{"compound": "In2Mn3Re3C2", "space_group": "P-4m2", "method": "DFT (PBE)", "remark": "not the ground state", "magnetic moment per atom [Bohr magnetons per atom]": 0.6}
{"compound": "Ti2MoZrO8", "space_group": "C222", "method": "PW91", "magnetic moment per atom [Bohr magnetons per atom]": 0.2}
{"compound": "KMoTl2F6", "space_group": "Fm-3m", "method": "DFT (PBE)", "magnetic moment per atom [Bohr magnetons per atom]": 0.3}
{"compound": "VHf3S8", "space_group": "P-3m1", "system": "+2% biaxial strain parallel to (0001)", "method": "LDA+U", "magnetic moment per atom [Bohr magnetons per atom]": 0.1}
{"compound": "α-FeSO4", "space_group": "Cmcm", "system": "+2.4% uniaxial strain along [100], other dimensions held", "method": "LDA+U", "magnetic moment per atom [Bohr magnetons per atom]": 0.7}
{"compound": "Co3PtSiS2", "space_group": "R-3m", "system": "pressurized to 10 GPa", "method": "DFT (PBEsol)", "magnetic moment per atom [Bohr magnetons per atom]": 0.3}
{"compound": "FeCuSr2F9", "space_group": "P2_1", "method": "PBE+U", "magnetic moment per atom [Bohr magnetons per atom]": 0.3}
{"compound": "VTi2HfO8", "space_group": "P-4m2", "method": "WC", "magnetic moment per atom [Bohr magnetons per atom]": 0.1}
{"compound": "FeZnAg2F7", "space_group": "Ima2", "method": "PBE+U", "magnetic moment per atom [Bohr magnetons per atom]": 0.0}
{"compound": "L12 MnNi3", "method": "TPSS", "magnetic moment per atom [Bohr magnetons per atom]": 1.2, "measured": "saturation moment per atom = 1.02 μB (atomically ordered)"}
{"compound": "Al3TiO6", "space_group": "R3", "method": "rev-vdW-DF2", "magnetic moment per atom [Bohr magnetons per atom]": 0.1}
{"compound": "TaTi2KO6", "space_group": "P4mm", "system": "pressurized to 10 GPa", "method": "DFT (r2SCAN)", "remark": "not the ground state", "magnetic moment per atom [Bohr magnetons per atom]": 0.2}
{"compound": "GaEu3O", "space_group": "Pm-3m", "system": "+1.5% [111] uniaxial strain", "method": "DFT (PBE)", "magnetic moment per atom [Bohr magnetons per atom]": 4.2}
{"compound": "Ni3RuLa2Si4", "space_group": "P4mm", "method": "DFT (PBE)", "magnetic moment per atom [Bohr magnetons per atom]": 0.0}
{"compound": "Al2NiTi", "space_group": "I4/mmm", "system": "+3% [001] uniaxial strain", "method": "BLYP", "magnetic moment per atom [Bohr magnetons per atom]": 0.3}
{"compound": "CoSnCs2O3", "space_group": "Pnma", "method": "PBE+U", "magnetic moment per atom [Bohr magnetons per atom]": 0.4}